Simulation summary

PdBe5 (F-43m); r2SCAN+rVV10; volume 8.8 Å3/atom